| compound | symmetry | case | theory | result |
|---|---|---|---|---|
| SrPd$_{4}$O$_{8}$ | #166 | ε$_{biax}$ = -1.5% in the (0001) plane | DFT-r2SCAN | cell length a 6.108 Å; unit-cell parameter c 17.98 Å; D$_{calc}$ 5.498 g/cc; mean distance to the closest neighbouring atom 2.073 Å; distance from palladium to the closest atom in its first coordination shell 2.019 Å; distance from Pd to its farthest first-shell neighbor 2.133 Å |
| SrCuSe$_{2}$ | #63 | ε$_{biax}$ = -2.4% in the (001) plane | DFT-r2SCAN | cell length a 4.184 Å; b-axis length 19.95 Å; unit-cell parameter c 4.849 Å; D$_{calc}$ 5.072 g/cc; mean distance to the closest neighbouring atom 2.487 Å; distance from copper to the closest atom in its first coordination shell 2.300 Å |
| AlBN$_{2}$ | #12 | - | r²SCAN+rVV10 | cell length a 13.40 Å; b-axis length 2.745 Å; unit-cell parameter c 4.985 Å; D$_{calc}$ 2.504 g/cc; mean distance to the closest neighbouring atom 1.531 Å; lattice parameter β (conventional cell) 107.9 deg |
| Cd$_{2}$Zn$_{5}$S$_{7}$ | #160 | - | DFT-r2SCAN | cell length a 3.893 Å; unit-cell parameter c 67.74 Å; D$_{calc}$ 4.348 g/cc; mean distance to the closest neighbouring atom 2.358 Å |